crystal, case, theory, remark, ΔΦ [eV]
bare Ni(111), "ordered monolayer of the alcohol C8H18O (R-OH → RO* + ½ H2, R = octyl), 4.81 molecules per nm², 1 per cell", optB88-vdW on rev-vdW-DF2 geometries, this kind of calculation missed its lab check; such changes were mostly too negative; noisy by about 0.05 eV, -2.11